GaAl3PSb3 (R3m) | PBEsol (remark: without LO-TO splitting) | maximum zone-center phonon frequency (no LO-TO splitting) 418 1/cm
Ta5W4Pt (P4/mmm) | MACE-MPA-0 (machine-learned potential) (remark: without LO-TO splitting) | maximum zone-center phonon frequency (no LO-TO splitting) 175 1/cm
Sn2OFBr (Cmme) | SevenNet-l3i5 (machine-learned potential) (remark: without LO-TO splitting) | maximum zone-center phonon frequency (no LO-TO splitting) 334 1/cm
Na6AsBi (P-6m2) | PBEsol (remark: without LO-TO splitting) | maximum zone-center phonon frequency (no LO-TO splitting) 206 1/cm
Nb2VMo (Fm-3m) | PBEsol (remark: without LO-TO splitting) | maximum zone-center phonon frequency (no LO-TO splitting) 258 1/cm
Mg2Ta2O7 (P-1) | PBEsol (remark: without LO-TO splitting) | maximum zone-center phonon frequency (no LO-TO splitting) 860 1/cm
V10Co (C2/m) | MEAM (force field) (remark: without LO-TO splitting) | maximum zone-center phonon frequency (no LO-TO splitting) 254 1/cm
Y2PtAs2 (P6_3mc) | PET-OMAD-S (machine-learned potential) (remark: without LO-TO splitting) | maximum zone-center phonon frequency (no LO-TO splitting) 242 1/cm
Rb2VCl4Br2 (I4/mmm) | PBEsol (remark: without LO-TO splitting) | maximum zone-center phonon frequency (no LO-TO splitting) 328 1/cm
Mo2S3Te (C2/m) | rVV10 (remark: without LO-TO splitting) | maximum zone-center phonon frequency (no LO-TO splitting) 417 1/cm
Mg3Y2 (P4/mmm) | PBEsol (remark: without LO-TO splitting) | maximum zone-center phonon frequency (no LO-TO splitting) 232 1/cm
MgYPt2 (Fm-3m) | PBEsol (remark: without LO-TO splitting) | maximum zone-center phonon frequency (no LO-TO splitting) 245 1/cm
MgYScAl (F-43m) | PET-OMAD-S (machine-learned potential) (remark: without LO-TO splitting) | maximum zone-center phonon frequency (no LO-TO splitting) 257 1/cm
CoPdNi3 (R3m) | MACE-MPA-0 (machine-learned potential) (remark: without LO-TO splitting) | maximum zone-center phonon frequency (no LO-TO splitting) 258 1/cm
Zr3GaO (Cmcm) | SevenNet-0 (machine-learned potential) (remark: without LO-TO splitting) | maximum zone-center phonon frequency (no LO-TO splitting) 404 1/cm
Co2Pt3Ni (P-3m1) | PBEsol (remark: without LO-TO splitting) | maximum zone-center phonon frequency (no LO-TO splitting) 273 1/cm
CsLiCu2Br4 (I222) | PET-OMat-S+D3(BJ) (machine-learned potential) (remark: without LO-TO splitting) | maximum zone-center phonon frequency (no LO-TO splitting) 314 1/cm
TiMo2Al2 (P4/mbm) | PBEsol (remark: without LO-TO splitting) | maximum zone-center phonon frequency (no LO-TO splitting) 501 1/cm
Ni3Cu2Ga (P-3m1) | PBEsol (remark: without LO-TO splitting) | maximum zone-center phonon frequency (no LO-TO splitting) 271 1/cm
CsAcTe2 (R-3m) | PET-OMat-S (machine-learned potential) (remark: without LO-TO splitting) | maximum zone-center phonon frequency (no LO-TO splitting) 114 1/cm
Pt2Cu5 (C2/c) | MEAM (force field) (remark: without LO-TO splitting) | maximum zone-center phonon frequency (no LO-TO splitting) 202 1/cm
NbNi4P2 (P4_2/mnm) | PBEsol (remark: without LO-TO splitting) | maximum zone-center phonon frequency (no LO-TO splitting) 436 1/cm
As5P (Aem2) | PET-MAD-S 1.6+D3(BJ) (machine-learned potential) (remark: doubtful: it relaxed to a cell whose proportions differ from the given one's by over 8%; without LO-TO splitting) | maximum zone-center phonon frequency (no LO-TO splitting) 338 1/cm
Hf2CoGe2 (P4/mbm) | MACE-MPA-0 (machine-learned potential) (remark: without LO-TO splitting) | maximum zone-center phonon frequency (no LO-TO splitting) 251 1/cm